Calculated properties

1. layered hexagonal (held flat) AlN with In on 8.33% of the cation sites, clamped to the wurtzite phase's (0001) plane at +2% biaxial strain, one quasi-random Al44In4N48 cell: LDA (remark: not checked against measurements) lattice parameter a 3.184 Å, c-axis length 4.370 Å
2. Ca-substituted wurtzite ZnO (25% cation-site substitution), fully relaxed Zn36Ca12O48 supercell, one special quasi-random structure: PBEsol (remark: not checked against measurements) lattice parameter a 3.365 Å, c-axis length 5.236 Å
3. ZB Zn0.67Mg0.33O:Na (Na on 4.17% of cation sites, compensating V_O on 2.08% of O sites), fully relaxed Zn30Mg16Na2O47 supercell, one special quasi-random structure: LDA (remark: not checked against measurements) lattice parameter a 4.520 Å
4. wurtzite GaN co-doped with Zn (12.5% of cation sites) and W (4.17% of cation sites), fully relaxed Ga40Zn6W2N48 supercell, one special quasi-random structure: r²SCAN+rVV10 (remark: not checked against measurements) lattice parameter a 3.201 Å, c-axis length 5.195 Å
5. perovskite-type SrTiO3 with 2 Nd and 1 vacancy, both on the Sr sublattice, per 4 formula units, most favorable arrangement found, cell and ions relaxed, space group Cm (No. 8), referred to pseudo-cubic axes a ≤ b ≤ c: LDA (remark: not checked against measurements) lattice parameter a 3.782 Å, unit-cell edge length b 3.830 Å, cell length c 3.836 Å, Vf.u. 55.57 Å³, average inter-octahedral bond angle at the shared anions 162.0 degrees, greatest deviation of any interaxial angle from 90° 0.1 degrees
6. wurtzite ZnO:Hf with 2.08% cation-site substitution and 2.08% of cation sites vacant for charge compensation, fully relaxed Zn46HfO48 supercell, one special quasi-random structure: r²SCAN+rVV10 (remark: not checked against measurements) lattice parameter a 3.239 Å, c-axis length 5.178 Å
7. rock-salt AlN doped with 16.7 at.% Yb (cation basis), fully relaxed Al40Yb8N48 supercell, one special quasi-random structure: r2SCAN (remark: not checked against measurements) lattice parameter a 4.207 Å
8. bulk fcc Au, at zero stress: r²SCAN+rVV10 (remark: not checked against measurements) lattice constant a 4.112 Å
9. wurtzite AlN co-doped with Ca (16.7% of cation sites) and V (8.33% of cation sites), fully relaxed Al36Ca8V4N48 supercell, one special quasi-random structure: HSE06 (remark: not checked against measurements) lattice parameter a 3.219 Å, c-axis length 5.098 Å
10. Ga-substituted wurtzite Al0.67Sc0.33N (16.7% cation-site substitution), (0001) film, +3% biaxial strain, one Al24Sc16Ga8N48 SQS: PBEsol (remark: not checked against measurements) lattice parameter a 3.372 Å, c-axis length 4.813 Å
11. YIr3B2 [P6/mmm, No. 191]: r2SCAN lattice parameter a 5.444 Å, unit cell dimension c 3.126 Å
12. wurtzite-type AlN, -3% biaxial strain in the (0001) plane of the film: r2SCAN (remark: not checked against measurements) lattice parameter a 3.014 Å, c-axis length 5.057 Å